Calculated properties

With HSE06 ΔSCF on r²SCAN geometries, we obtain for an O atom (neighbours Ga at 1.84 Å (which has 4 O), Ga at 1.87 Å (4 O), Zn at 1.97 Å (4 O)) in amorphous InGaZnO4 (cooled at 3 K/ps) (defect-free, quenched sample 4) (remark: not checked against measurements; a learned potential made the glass) an O 1s core-level binding energy shift relative to the O average in the defect-free film of 0.59 eV.